Calculated properties

r²SCAN predicts that rock-salt gallium nitride (uniaxial strain ε = +1% along [001]) has a volumetric mass density of 7.349 g/cm^3, an average distance from each atom to its closest neighbor of 2.106 angstrom, a shortest N–X distance (X in the first shell) of 2.106 angstrom, a largest N–ligand distance in the first coordination shell of 2.133 angstrom and an average transverse strain of -0.315 %. Experimentally, unstrained GaN (P63mc) has a density of 6.1 g/cm³ (298 K).
MS2 predicts that Cs2NaTlF6 [Fm-3m] has an average volume per atom of 18.3 Å³/atom.
LAK predicts that Ca2HfZrSb2P2 [P2/m] (remark: doubtful: it includes the strain energy of another functional's geometry) has a ΔEf of -0.95 eV/atom.
PBEsol+D3(BJ) predicts that CdSnPAs [I2_12_12_1, no. 24] has an average volume per atom of 26.1 Å³/atom.
PET-MAD-S 1.6 (machine-learned potential) predicts that Ca2HgSSe2 [Cmc21] has an average volume per atom of 29.8 Å³/atom.
HSE06 gives Au2In2BiSb [P-4m2] a lowest q = 0 optical phonon frequency ν_opt (minus sign if imaginary) of 42.73 cm^-1.
HSE06+D3(BJ) predicts that ScSeF [C2/m, no. 12] (constrained to the InSeF lattice) has a calculated direct gap Eg,dir of 3.501 eV.
PET-OMAD-S (machine-learned potential) predicts that In7P3As4 [R3m, no. 160] has an elastic stiffness c44 of 23.29 GPa, a polycrystalline Poisson's ratio ν (Hill average) of 0.296, an empirical-model Hv of 4.106 GPa, a vL (polycrystal) of 4.230 km/s, an isotropic aggregate VS of 2.275 km/s and an elastic Debye temperature θD of 252.0 K.